Calculated properties

Within r²SCAN, CrFeAs4 [P2/m] is found to have a magnetic moment per atom of 0.0 μB/atom.
barium palladium phosphide (Ba6Pd2P) [Pnnm, orthorhombic] was studied in r²SCAN, where its magnetic moment per atom equals 0.1 μB/atom.